Simulation summary

## β-magnesium silicide, +2% biaxial strain in the (111) plane
r2SCAN results
lowest optical-branch frequency at the BZ center (negative for an imaginary mode): 253.3 cm^-1

## B2Ba2CaSe6 (C2/m)
HSE06 results
formation enthalpy: -1.3 eV per atom

## HSnZr3 (Pm-3m)
MACE-MPA-0 (machine-learned potential) results
remark: doubtful: the cell is unstable against strain in DFT
polycrystalline shear modulus in the Voigt-Reuss-Hill approximation: 42.95 GPa
polycrystalline Young's modulus (Hill): 116.3 GPa
elastic stiffness c11: 159.3 GPa
elastic stiffness c12: 120.1 GPa
elastic stiffness c44: 72.02 GPa
Poisson's ratio (Voigt–Reuss–Hill average): 0.354

## F6MnSn (P-1), on the lattice of CuSnF6
SCAN+rVV10 results
calculated E_gap: 1.9 eV

## MgTiPdIn (P4mm)
LDA results
density of electronic states g(E) within roughly 0.2 eV on either side of the Fermi level: 0.875 states/eV per atom

## Co2Ni3Ti3 (P-62m)
PBEsol results
remark: without LO-TO splitting
highest optical phonon frequency at Γ: 290 cm^-1

## ZrSi3Ge4 (R3m)
HSE06 results
calculated lowest direct band-gap energy E_dir: 1.010 eV
orientationally averaged effective hole mass (harmonic average): 0.241 m_0

## Cs2KLuCl6 (Fm-3m)
r2SCAN results
remark: without LO-TO splitting
highest optical phonon frequency at Γ: 293 cm^-1